{"compound": "AuAsI", "space_group": "P1̄, triclinic", "method": "r2SCAN", "remark": "the doped crystal may be unstable", "electron-phonon coupling strength calculated with r2SCAN at a hole concentration of 0.1 per atom": 0.57, "ω_log (r2SCAN, 0.1 holes/atom) [meV]": 3.5, "r2SCAN-based critical temperature for superconductivity in anisotropic theory under p-type doping of 0.1 holes per atom [K]": 0.7, "SC transition temperature (r2SCAN, hole-doped, 0.1 h⁺/atom) [K]": 0.6}
{"compound": "AgBS2", "space_group": "Ima2", "method": "r2SCAN", "electron-phonon coupling strength calculated with r2SCAN at a hole concentration of 0.1 per atom": 0.34, "ω_log (r2SCAN, 0.1 holes/atom) [meV]": 13.9, "r2SCAN-based critical temperature for superconductivity in anisotropic theory under p-type doping of 0.1 holes per atom [K]": 0.2, "SC transition temperature (r2SCAN, hole-doped, 0.1 h⁺/atom) [K]": 0.2}
{"compound": "platinum dinitride", "space_group": "Pa3̄, cubic", "method": "r2SCAN", "electron-phonon coupling strength calculated with r2SCAN at a hole concentration of 0.1 per atom": 0.42, "ω_log (r2SCAN, 0.1 holes/atom) [meV]": 58.4, "r2SCAN-based critical temperature for superconductivity in anisotropic theory under p-type doping of 0.1 holes per atom [K]": 3.5, "SC transition temperature (r2SCAN, hole-doped, 0.1 h⁺/atom) [K]": 3.0}
{"compound": "CuSi₂P₃", "space_group": "Cc, monoclinic", "method": "r2SCAN", "electron-phonon coupling strength calculated with r2SCAN at a hole concentration of 0.1 per atom": 0.30, "ω_log (r2SCAN, 0.1 holes/atom) [meV]": 19.5, "r2SCAN-based critical temperature for superconductivity in anisotropic theory under p-type doping of 0.1 holes per atom [K]": 0.0, "SC transition temperature (r2SCAN, hole-doped, 0.1 h⁺/atom) [K]": 0.0}